DFT results

| Crystal | Space group | Method | Calculated lowest direct band-gap energy E_dir [eV] |
|---|---|---|---|
| ordered Sn0.2Ge0.1Si0.7 | R3m | HSE06 | 0.784 |